Calculated properties

At the r2SCAN level, a neutral oxygen interstitial (O_i) in Ba2ScFeO6 (Fm-3m) (40-atom cell) (remark: not the ground state) shows a largest shift of a host atom of 0.403 Å.

At the PBEsol level, a neutral interstitial xenon atom (Xe_i) in GeSi13 (R3m) (42-atom cell) shows a largest shift of a host atom of 1.583 Å.

At the PBEsol level, a neutral Cd interstitial in H8CdCuO4Cl4 (P-1) (36-atom cell) shows a largest shift of a host atom of 3.931 Å.

According to r²SCAN+D3(BJ), a neutral tellurium antisite on the zinc site (Te_Zn) in ZnTe (P-3m1) (36-atom cell) has a largest shift of a host atom of 0.422 Å.

According to r2SCAN, a neutral arsenic interstitial (As_i) in In3Al2P2As3 (Imm2) (30-atom cell) has a largest shift of a host atom of 1.290 Å.

According to r2SCAN, a neutral interstitial xenon atom (Xe_i) in CaLa3Se4 (Pm-3m) (32-atom cell) has a largest shift of a host atom of 2.256 Å.

At the r2SCAN level, a neutral interstitial hydrogen atom (H_i) in MoSi (P4/nmm) (32-atom cell) shows a largest shift of a host atom of 0.062 Å.

According to r2SCAN, a neutral interstitial lithium atom (Li_i) in Cs2Rb2OBr2 (I4/mmm) (35-atom cell) has a largest shift of a host atom of 0.805 Å.

According to r2SCAN, a neutral interstitial carbon atom (C_i) in Y2AuIn8 (P4/mmm) (33-atom cell) has a largest shift of a host atom of 0.096 Å.

According to r2SCAN, a neutral H interstitial in Na2RhF6 (P-31m) (27-atom cell) has a largest shift of a host atom of 0.414 Å.

At the r2SCAN level, a neutral missing molybdenum atom (v_Mo) (site 1 of 3) in Mo7Ag (P4/mmm) (32-atom cell) shows a largest shift of a host atom of 0.200 Å.

According to r2SCAN, a neutral interstitial argon atom (Ar_i) in SrPd2In (P6_3/mmc) (32-atom cell) has a largest shift of a host atom of 0.529 Å.

At the r²SCAN+D3(BJ) level, a neutral O interstitial in Hf3TiSe8 (R-3m) (24-atom cell) shows a largest shift of a host atom of 2.429 Å.

According to r2SCAN, a neutral interstitial boron atom (B_i) in LaRhSn3 (I4mm) (25-atom cell) has a largest shift of a host atom of 0.745 Å.

According to r2SCAN, a neutral arsenic interstitial (As_i) in ZnAs2 (I4_122) (24-atom cell) has a largest shift of a host atom of 0.849 Å.

At the r2SCAN level, a neutral interstitial helium atom (He_i) in KLiHgF6 (P312) (27-atom cell) shows a largest shift of a host atom of 0.108 Å.

At the r2SCAN level, a neutral interstitial hydrogen atom (H_i) in CaCuSb (P6_3/mmc) (24-atom cell) shows a largest shift of a host atom of 0.266 Å.

At the PBEsol level, a neutral interstitial hydrogen atom (H_i) in K2MgC2O6 (R-3m) (33-atom cell) shows a largest shift of a host atom of 0.765 Å.

At the r²SCAN+D3(BJ) level, a neutral tin interstitial (Sn_i) in SnPtS4 (P-3m1) (36-atom cell) shows a largest shift of a host atom of 0.460 Å.

According to r2SCAN, a neutral silver interstitial (Ag_i) in SrAg2Zn (R3m) (32-atom cell) has a largest shift of a host atom of 0.651 Å.

According to r2SCAN, a neutral Fr interstitial in FrMnO6At (P312) (27-atom cell) (remark: not the ground state) has a largest shift of a host atom of 0.658 Å.

According to PBEsol, a neutral interstitial fluorine atom (F_i) in Ag2TeS (Pc) (32-atom cell) has a largest shift of a host atom of 1.752 Å.

According to HSE06, a neutral F interstitial in FrRuF6 (R-3m) (24-atom cell) has a largest shift of a host atom of 0.567 Å.

At the PBEsol level, a neutral interstitial boron atom (B_i) in Hf2CoAl3 (P6_3/mmc) (36-atom cell) shows a largest shift of a host atom of 0.638 Å.